Calculated properties

cesium zinc hafnium sulfide Cs$_2$ZnHfS$_4$ (#15) / r²SCAN+rVV10 / calculated density 4.41 g/cm³ / energy of cohesion 4.28 eV per atom
Ag2CdSnSeS3 (Cm) / r²SCAN+rVV10 / calculated density 5.18 g/cm³ / decomposition energy ΔE$_d$ (compound minus competing phases) 23 meV per atom / energy of cohesion 3.30 eV per atom
brannerite-type MgO$_6$V$_2$ / r²SCAN+U+rVV10 / calculated density 3.77 g/cm³ / decomposition energy ΔE$_d$ (compound minus competing phases) -9 meV per atom
LiUO$_2$(AsO$_4$)·4H$_2$O (#85) / r²SCAN+D4 / calculated density 3.62 g/cm³ / decomposition energy ΔE$_d$ (compound minus competing phases) -10 meV per atom
Cu$_2$GeScSiZr (#107) / r²SCAN / calculated density 6.30 g/cm³ / decomposition energy ΔE$_d$ (compound minus competing phases) 84 meV per atom / energy of cohesion 4.97 eV per atom / DOS(E$_F$) 0.59 per eV per atom
BaLuGaO2S2 (Pnma) / r²SCAN+rVV10 / calculated density 5.36 g/cm³ / decomposition energy ΔE$_d$ (compound minus competing phases) 148 meV per atom / energy of cohesion 5.54 eV per atom
VWSn intermetallic (#129) / r²SCAN / calculated density 10.40 g/cm³ / energy of cohesion 5.20 eV per atom / DOS(E$_F$) 0.546 per eV per atom
titanium aluminum silicide Ti$_3$Al$_7$Si$_2$ (#71) / r²SCAN / calculated density 3.57 g/cm³ / decomposition energy ΔE$_d$ (compound minus competing phases) 6 meV per atom / energy of cohesion 4.48 eV per atom / DOS(E$_F$) 0.27 per eV per atom